1. As3GaN4 (No. 156): SevenNet-l3i5 (machine-learned potential) lowest optical phonon at the zone centre (negative if imaginary) -34.78 cm⁻¹
2. TaTiBa2O6 (No. 123), biaxially strained by -3% in the (110) plane: DFT-PBE volume 13.2 Å³/atom